Calculated properties

HSE06 ΔSCF on r2SCAN geometries predicts that a nearest-neighbor N(O)–Zr(Si) pair in α-quartz silica (charge +1, atom: N with 1 O at 1.47 Å, 1 Si at 1.72 Å and 1 Zr at 2.06 Å, part of the defect) (remark: such values missed their lab check) has a N 1s core-level binding energy shift relative to substitutional N on the O site in charge state -1 of 5.35 eV.
HSE06 ΔSCF on r2SCAN+rVV10 geometries predicts that a C atom (bonded to O and Co, and to O of the surface) of intact adsorbed dicobalt hexacarbonyl tert-butylacetylene on clean α-Al₂O₃(0001) slab (areal coverage of 0.73 per square nanometer) (remark: not checked against measurements; a bond of the surface opens; less sure, as electrons probably drifted into a level that the hole pulls down) has a core-level C 1s binding-energy shift (relative to C bonded to O and Co in gaseous CCTBA, a mean over 6 such atoms) of 0.01 eV.
rev-vdW-DF2 predicts that the NH₂ adsorbate on Mo(110) precovered with acetylacetonate (acac) at an areal density of 2.3 nm⁻² (1.75 nm² cell, acac: acetylacetonate) (remark: the layer rearranges into a lower form than its reference) has a q_ads (Bader) of -0.52 e, a change in work function due to adsorption of -0.12 eV and a maximum harmonic vibrational wavenumber of the adsorbate of 3410 1/cm.
r2SCAN on r2SCAN+rVV10 geometries gives a B atom (bonded to 3 F, and to O of the surface) of intact adsorbed BF3 on HfO₂(1̄11) (monoclinic, clean surface) (areal coverage of 0.76 per square nanometer) a Bader charge on B in the ground state of 2.45 e, a final-state partial charge on B from Bader analysis, including the charge of the core hole of 2.29 e and a change in adsorbate Bader electron population from the ground state to the core-hole state (overestimates electron transfer) of 0.49.
HSE06 gives a nearest-neighbor La(Zr)–La(Zr) pair in m-zirconia (charge -1, spin 1/2, about C1 symmetry, nucleus: O with 2 Zr at 2.18 Å and 1 La at 2.54 Å, with the most spin) (remark: this charge is never the stable one) a p-orbital spin population in the atom's PAW sphere of 0.667 electrons.
r2SCAN with HSE06 band edges predicts that Bi(B) in zinc-blende boron phosphide (F4̄3m) (dopant-favourable growth limit, (Δμ_Bi, Δμ_B) = (0, -0.96) eV with respect to the elements) (remark: not converged with the cell's size; not checked against measurements) has a ΔEf(q = +1) with the Fermi energy at the VBM of 5.85 eV, a ΔEf(q = 0) with the Fermi energy at the VBM of 7.18 eV and a formation energy (EF = Eg/2) of 6.83 eV.